According to optB88-vdW on rev-vdW-DF2 geometries, an ordered monolayer of the amine C6H7N (R-NH2 → RNH2*, R = phenyl) on bare GaN(101̄0) surface (3.04 molecules per nm², 1 per cell) (remark: this kind of calculation missed its lab check; such changes were mostly too negative; protons moved, so the layer isn't quite the equation's product) has a change in work function on coating (the step in the vacuum level, with no band bending) of -1.10 eV. According to BEEF-vdW on rev-vdW-DF2 geometries, an ordered monolayer of the phosphonic acid C6H7O3P (R-PO(OH)2 → RPO3H* + ½ H2, R = phenyl) on bare Ag(111) (3.47 molecules per nm², 1 per cell) (remark: this kind of calculation missed its lab check; such changes were mostly too negative) has a change in work function on coating of -0.52 eV.